DFT results

SnIn2ZnN4 in Pmn21
functional: Boltzmann equation in r2SCAN
coherence fraction κC/(κP + κC) at 300 K from r2SCAN BTE calculations: 0.0 %
orientationally averaged κ_lat at 300 K from r2SCAN: 46.2 W/(m·K)
κL anisotropy (max/min) at 300 K from the r²SCAN phonon BTE: 1.12
κ_lat along the lowest-conductivity axis (T = 300 K, BTE, r²SCAN): 43.38 W/(m·K)
⟨Γ/ω⟩ (phonon BTE, r2SCAN, 300 K): 0.4 %

CdSeO3 in Pnma
functional: r2SCAN
coherence fraction κC/(κP + κC) at 300 K from r2SCAN BTE calculations: 8 %
κL anisotropy (max/min) at 300 K from the r²SCAN phonon BTE: 1.30
κ_lat along the lowest-conductivity axis (T = 300 K, BTE, r²SCAN): 3.30 W/(m·K)
⟨Γ/ω⟩ (phonon BTE, r2SCAN, 300 K): 3.3 %
r2SCAN-BTE phonon thermal conductivity at 300 K, maximised over all directions: 4.30 W/(m·K)
MFP below which phonons contribute 50% of κ_lat at 300 K (r²SCAN, BTE): 16.5 nm

V2Mg2BaO8 in I41/acd
functional: Boltzmann equation in r2SCAN
coherence fraction κC/(κP + κC) at 300 K from r2SCAN BTE calculations: 25 %
mode-averaged phonon linewidth normalized by frequency at 300 K with the r2SCAN meta-GGA: 1.8 %

skutterudite IrSb3
functional: Boltzmann equation in r2SCAN
coherence fraction κC/(κP + κC) at 300 K from r2SCAN BTE calculations: 1 %
orientationally averaged κ_lat at 300 K from r2SCAN: 17.3 W/(m·K)
κL anisotropy (max/min) at 300 K from the r²SCAN phonon BTE: 1.00
κ_lat along the lowest-conductivity axis (T = 300 K, BTE, r²SCAN): 17.26 W/(m·K)
⟨Γ/ω⟩ (phonon BTE, r2SCAN, 300 K): 0.2 %
lab value: thermal conductivity = 9 W/(m K) (skutterudite, 300 K)

La2O2Se in P-3m1, temperature: 300
functional: r2SCAN
coherence fraction κC/(κP + κC) at 300 K from r2SCAN BTE calculations: 1 %
τ_4ph⁻¹/τ_tot⁻¹ for heat-carrying modes (r2SCAN-BTE, T = 300 K): 5 %

InNaS2 in R-3m
functional: Boltzmann equation in r2SCAN
coherence fraction κC/(κP + κC) at 300 K from r2SCAN BTE calculations: 6 %
orientationally averaged κ_lat at 300 K from r2SCAN: 2.87 W/(m·K)
κL anisotropy (max/min) at 300 K from the r²SCAN phonon BTE: 1.80
κ_lat along the lowest-conductivity axis (T = 300 K, BTE, r²SCAN): 1.87 W/(m·K)
⟨Γ/ω⟩ (phonon BTE, r2SCAN, 300 K): 3.7 %

Ca2ScSbO6 in P21/c
functional: r2SCAN
coherence fraction κC/(κP + κC) at 300 K from r2SCAN BTE calculations: 8 %
κL anisotropy (max/min) at 300 K from the r²SCAN phonon BTE: 1.10
κ_lat along the lowest-conductivity axis (T = 300 K, BTE, r²SCAN): 6.70 W/(m·K)
mode-averaged phonon linewidth normalized by frequency at 300 K with the r2SCAN meta-GGA: 1.8 %
r2SCAN-BTE phonon thermal conductivity at 300 K, maximised over all directions: 7.37 W/(m·K)
MFP below which phonons contribute 50% of κ_lat at 300 K (r²SCAN, BTE): 44.9 nm

TaGaSr2O6 in I4/m
functional: Boltzmann equation in r2SCAN
coherence fraction κC/(κP + κC) at 300 K from r2SCAN BTE calculations: 13 %
isotropic average of the lattice thermal conductivity tensor at 300 K (Boltzmann transport, r2SCAN meta-GGA): 4.31 W/(m·K)
κL anisotropy (max/min) at 300 K from the r²SCAN phonon BTE: 1.24
κ_lat along the lowest-conductivity axis (T = 300 K, BTE, r²SCAN): 3.99 W/(m·K)
⟨Γ/ω⟩ (phonon BTE, r2SCAN, 300 K): 3.1 %
κL (r2SCAN, T = 300 K, grain size 20 nm): 3.3 W/(m·K)

Hg2GeS4 in Pmn21
functional: r2SCAN
coherence fraction κC/(κP + κC) at 300 K from r2SCAN BTE calculations: 19 %
κL anisotropy (max/min) at 300 K from the r²SCAN phonon BTE: 1.05
κ_lat along the lowest-conductivity axis (T = 300 K, BTE, r²SCAN): 0.56 W/(m·K)
⟨Γ/ω⟩ (phonon BTE, r2SCAN, 300 K): 5.6 %
r2SCAN-BTE phonon thermal conductivity at 300 K, maximised over all directions: 0.59 W/(m·K)
MFP below which phonons contribute 50% of κ_lat at 300 K (r²SCAN, BTE): 35.6 nm

CuBS2 in I-42d
functional: Boltzmann equation in r2SCAN
coherence fraction κC/(κP + κC) at 300 K from r2SCAN BTE calculations: 2 %
orientationally averaged κ_lat at 300 K from r2SCAN: 11.6 W/(m·K)
κL anisotropy (max/min) at 300 K from the r²SCAN phonon BTE: 1.16
κ_lat along the lowest-conductivity axis (T = 300 K, BTE, r²SCAN): 11.02 W/(m·K)
⟨Γ/ω⟩ (phonon BTE, r2SCAN, 300 K): 1.6 %

Li4P2O7 in P-1
functional: Boltzmann equation in r2SCAN
coherence fraction κC/(κP + κC) at 300 K from r2SCAN BTE calculations: 9 %
orientationally averaged κ_lat at 300 K from r2SCAN: 5.74 W/(m·K)
κL anisotropy (max/min) at 300 K from the r²SCAN phonon BTE: 1.26
κ_lat along the lowest-conductivity axis (T = 300 K, BTE, r²SCAN): 4.97 W/(m·K)
mode-averaged phonon linewidth normalized by frequency at 300 K with the r2SCAN meta-GGA: 2.8 %